The (010) surface of SrTiO3 (P21/m) (3.8 Å film) was studied in WC (remark: doubtful: it includes the strain energy of another functional's geometry), where its γ_surf equals 0.81 J m-2. The (11-20) surface plane of rhombohedral RbEuS2 (R-3m) (4.1 Å film) was studied in DFT (PBEsol), where its γ_surf equals 0.53 J m-2. Within r2SCAN meta-GGA, the (110) surface of SrCd2 (Imma) (4.3 Å film) is found to have a γ_surf of 0.71 J m-2. The (10-11) surface plane of rhombohedral PtNi2Ge4 (R-3m) (9.8 Å film) was studied in r2SCAN meta-GGA, where its γ_surf equals 1.07 J m-2. Within BEEF-vdW, the (001) surface plane of monoclinic HgSn3SbAs (P21/m) (8.9 Å film) (remark: doubtful: it includes the strain energy of another functional's geometry) is found to have a γ_surf of 0.23 J m-2. The (110) surface plane of CsCl-type LaAg (Pm-3m) (10.6 Å film) was studied in MS0 (remark: doubtful: it includes the strain energy of another functional's geometry), where its γ_surf equals 0.77 J m-2. Within MACE-MPA-0 (machine-learned potential), the (10-10) surface of BaY2S3 (P-3m1) (6.9 Å film) is found to have a γ_surf of 1.08 J m-2. Within MEAM (force field), the (010) surface plane of monoclinic PdCu4 (C2/m) (3.7 Å film) is found to have a γ_surf of 1.42 J m-2. Within r2SCAN+SOC, the (001) surface of Zr3Sn (Cmcm) (5.1 Å film) (remark: doubtful: it includes the strain energy of another functional's geometry) is found to have a γ_surf of 1.54 J m-2. Within SCAN+rVV10, the (100) surface of GaMoO4F (P4/nmm) (13.6 Å film) (remark: doubtful: it includes the strain energy of another functional's geometry) is found to have a γ_surf of 0.63 J m-2. The (10-10) surface plane of hexagonal ScPd6Sn2 (P-62m) (6.5 Å film) was studied in SevenNet-0 (machine-learned potential), where its γ_surf equals 1.01 J m-2. Within HSE06 hybrid DFT, the (010) surface plane of orthorhombic SrZn2Al5 (Immm) (7.3 Å film) (remark: doubtful: it includes the strain energy of another functional's geometry) is found to have a γ_surf of 0.88 J m-2. Within r2SCAN meta-GGA, the (100) surface plane of orthorhombic NbNiAs (Pnma) (12.5 Å film) is found to have a γ_surf of 2.31 J m-2. The (010) surface of CuCd2GaS4 (Cm) (9.7 Å film) was studied in DFT-LDA (remark: doubtful: it includes the strain energy of another functional's geometry), where its γ_surf equals 0.46 J m-2. The (010) surface plane of monoclinic Zr2S3 (C2/m) (16.1 Å film) was studied in SevenNet-l3i5 (machine-learned potential), where its γ_surf equals 0.49 J m-2. Within HISS, the (110) surface of Ir5InGa4 (P4/mmm) (8.5 Å film) (remark: doubtful: it includes the strain energy of another functional's geometry) is found to have a γ_surf of 1.82 J m-2. Within rVV10, the (010) surface plane of orthorhombic ZrPtGe (Pnma) (7.9 Å film) (remark: doubtful: it includes the strain energy of another functional's geometry) is found to have a γ_surf of 2.04 J m-2. The (110) surface of NiAu2Zn (P4mm) (6.0 Å film) was studied in HSE06 hybrid DFT (remark: doubtful: it includes the strain energy of another functional's geometry), where its γ_surf equals 1.14 J m-2. The (110) surface plane of cubic NiBi2 (Pa-3) (6.9 Å film) was studied in r2SCAN+rVV10 (remark: doubtful: it includes the strain energy of another functional's geometry), where its γ_surf equals 0.70 J m-2. Within SevenNet-0 (machine-learned potential), the (110) surface of Mn2NiAl3 (P4/mmm) (5.9 Å film) is found to have a γ_surf of 1.59 J m-2. The (100) surface plane of tetragonal ZrAg2 (I4/mmm) (5.3 Å film) was studied in MEAM (force field), where its γ_surf equals 1.63 J m-2. The (110) surface plane of cubic WMn2Si (Fm-3m) (6.1 Å film) was studied in HISS (remark: doubtful: it includes the strain energy of another functional's geometry), where its γ_surf equals 1.68 J m-2. The (101) surface plane of tetragonal Zr2BiO2 (I4/mmm) (3.5 Å film) was studied in SevenNet-l3i5 (machine-learned potential), where its γ_surf equals 0.83 J m-2. Within HSE06 hybrid DFT, the (110) surface of Fe2Co3Pt5 (P4/mmm) (3.8 Å film) (remark: doubtful: it includes the strain energy of another functional's geometry) is found to have a γ_surf of 2.03 J m-2. Within HSEsol, the (100) surface plane of tetragonal YAuCuSi2 (I-4m2) (6.1 Å film) (remark: doubtful: it includes the strain energy of another functional's geometry) is found to have a γ_surf of 1.70 J m-2. The (110) surface plane of Heusler ScPd2Sn (11.5 Å film) was studied in r2SCAN meta-GGA, where its γ_surf equals 1.20 J m-2. Within DFT (PBEsol), the (100) surface plane of tetragonal Si7C (I-42m) (7.8 Å film) is found to have a γ_surf of 1.71 J m-2. The (11-20) surface plane of hexagonal LiBeAs (P63mc) (9.6 Å film) was studied in r2SCAN meta-GGA, where its γ_surf equals 0.86 J m-2. Within HSE06 hybrid DFT, the (110) surface of SrLaCoH6 (F-43m) (10.3 Å film) (remark: doubtful: it includes the strain energy of another functional's geometry) is found to have a γ_surf of 0.87 J m-2. Within HSE06 hybrid DFT, the (100) surface plane of tetragonal CaPdMnGe2 (I-4m2) (4.1 Å film) (remark: doubtful: it includes the strain energy of another functional's geometry) is found to have a γ_surf of 1.01 J m-2. Within GAM, the (001) surface plane of perovskite YGaO3 (Pnma) (10.5 Å film) (remark: doubtful: it includes the strain energy of another functional's geometry) is found to have a γ_surf of 1.16 J m-2. Within SevenNet-0 (machine-learned potential), the (10-10) surface plane of hexagonal TaFeGe (P-62m) (5.4 Å film) is found to have a γ_surf of 2.55 J m-2.